When TiMo₃C₂N₂ in I4/mmm is calculated with HSE12s, the density of states within about 0.2 eV of the Fermi energy is 0.477 states/eV per atom. We ran rev-vdW-DF2 on CaNa₂S₂ in P-3m1 and found that its m_e* is 0.28 m0. We ran GW (G0W0@PBE) on ScZnRhO₄ in Imma and found that its computed band gap is 1.84 eV. We ran HSE06+D3(BJ) on ReMoSSe₃ in P3m1 and found that its B_0 is 66 GPa. When Ta₃Ti₂CN₄ in P3m1 is calculated with DFT (LDA), the density of states within about 0.2 eV of the Fermi energy is 0.621 states/eV per atom and the maximum spin magnetic moment on a single atom is 0.000 μ_B. We ran DFT-PBEsol on HfFeIrZn in F-43m (in the unit cell of TiFeIrZn) and found that its density of states within about 0.2 eV of the Fermi energy is 1.012 states/eV per atom, its mean magnitude of the group velocity on the Fermi surface is 2.450 10⁵ m/s, its spin polarization P close to the Fermi level is -57.92 % and its maximum spin magnetic moment on a single atom is 0.620 μ_B. When Mo₃S₂Se₂Te₂ in P3m1 is calculated with DFT-r2SCAN (remark: doubtful: it includes the strain energy of another functional's geometry), the E_form is -0.43 eV/atom. We ran DFT-HSE06 on Rh₂CuV in Fm-3m and found that its computed band gap is 0.00 eV. When ZnHgSeTe in P3m1 (+3% equibiaxial strain in (001)) is calculated with Stillinger-Weber (force field), the energy relative to the unstrained structure is 12.57 meV atom⁻¹ and the mean in-plane normal stress in the tension-positive convention is 2.439 GPa. When Ga₂NP in R3m (+3% equibiaxial strain in (0001)) is calculated with DFT-r2SCAN, the lattice parameter a is 3.630 Å, the c lattice constant is 34.32 Å, the ρ is 4.691 g/cc, the average nearest-neighbor distance is 2.097 Å, the minimum distance from P to its nearest neighbors is 2.278 Å and the maximum distance from P to its first-shell neighbors is 2.344 Å. We ran DFT-HSE06 on Cs2SrMg2S4 in C2/m (+0.8% biaxial strain in the (001) plane) and found that its maximum distance from S to its first-shell neighbors is 2.517 Å and its strain perpendicular to the (001) plane is -0.425 %. When CaTiTeO₆ in P312 is calculated with DFT-PBEsol, the E_form is -2.31 eV/atom.